DFT results

Formula	Symmetry	Method	Result	measured
BaNpO3	No. 62	DFT-PBE	density ρ 8.24 g cm⁻³; ΔE vs. competing phases -99 meV/atom; crystal binding energy relative to isolated atoms 6.26 eV atom⁻¹; D(E_F) 1.12 per eV per atom	-
CeLuPaO6	No. 63	r²SCAN+U	density ρ 9.23 g cm⁻³; ΔE vs. competing phases 3 meV/atom	-
La3Co2Sb3O14	R-3m	r²SCAN+U	density ρ 6.46 g cm⁻³; ΔE vs. competing phases -9 meV/atom	-
Fe2Co2H	No. 139	DFT-r2SCAN	density ρ 7.93 g cm⁻³; crystal binding energy relative to isolated atoms 4.25 eV atom⁻¹; D(E_F) 0.495 per eV per atom	-
ScCrVO7	No. 146	r²SCAN+U	density ρ 2.39 g cm⁻³; ΔE vs. competing phases 2 meV/atom	-
EuMg2Si2	P4/mmm	DFT-r2SCAN	density ρ 3.96 g cm⁻³; ΔE vs. competing phases 10 meV/atom; crystal binding energy relative to isolated atoms 3.39 eV atom⁻¹; D(E_F) 0.46 per eV per atom	-
Li2TaNbO4	I-4m2	DFT-r2SCAN	density ρ 7.90 g cm⁻³; crystal binding energy relative to isolated atoms 5.95 eV atom⁻¹; D(E_F) 0.23 per eV per atom	-
Ca2Zn2GeN4	No. 166	DFT-r2SCAN	density ρ 5.28 g cm⁻³; ΔE vs. competing phases 198 meV/atom; crystal binding energy relative to isolated atoms 3.81 eV atom⁻¹	-
MgCu4Sn-type GdMgNi4	-	DFT-r2SCAN	density ρ 8.19 g cm⁻³; ΔE vs. competing phases -38 meV/atom; crystal binding energy relative to isolated atoms 4.37 eV atom⁻¹; D(E_F) 0.51 per eV per atom	-
CoPO4·H2O	No. 15	r²SCAN+U	density ρ 3.29 g cm⁻³; ΔE vs. competing phases 8 meV/atom	-
NaNbSi2O6	No. 15	DFT-r2SCAN	density ρ 4.04 g cm⁻³; ΔE vs. competing phases 46 meV/atom; crystal binding energy relative to isolated atoms 6.14 eV atom⁻¹	-
KLiMgAs2	No. 119	r²SCAN+rVV10	density ρ 3.31 g cm⁻³; ΔE vs. competing phases 70 meV/atom; crystal binding energy relative to isolated atoms 2.79 eV atom⁻¹	-
lithium magnesium nitride	No. 129	r²SCAN+rVV10	density ρ 2.31 g cm⁻³; ΔE vs. competing phases 105 meV/atom; crystal binding energy relative to isolated atoms 3.45 eV atom⁻¹	LiMgN (antifluorite type): density = 2.41 g/cm³
Cr2OF3	C2	r²SCAN+U	density ρ 4.21 g cm⁻³; ΔE vs. competing phases 69 meV/atom	-
KFeBO4	No. 5	r²SCAN+U	density ρ 2.76 g cm⁻³; ΔE vs. competing phases 87 meV/atom	-
Ba2Pt8Ag2Zn7	No. 12	DFT-r2SCAN	density ρ 12.43 g cm⁻³; ΔE vs. competing phases 41 meV/atom; crystal binding energy relative to isolated atoms 4.02 eV atom⁻¹; D(E_F) 0.34 per eV per atom	-